When Al2Pt (space group Fm-3m) (fluorite phase, relaxed tensile test along [111], constant confining pressure of 8 GPa, σ and ε referenced to the hydrostatically compressed crystal) is calculated with DFT (r2SCAN) (remark: past the first instability in r2SCAN), the d(Pt–Al) of the most stretched bond at tensile strain ε = 37.5% is 3.271 Å.